DFT results

Crystal & Functional & Reactant Nb-N distance to the leaving group [Å] & Total Wiberg-Mayer bond order to the leaving ligand & Reciprocal of the compliance constant of the bond that breaks [N/m] & sum of Bader atomic charges over the leaving ligand in the reactant [e] & non-ZPE-corrected dissociation energy to fragments in their unrelaxed geometries [kJ/mol] \\
\hline
gas-phase reaction NbCl4(NiPr2) → NbCl4 + NiPr2 & PBE0-D3(BJ) & 1.886 & 1.30 & 426 & -0.18 & 403 \\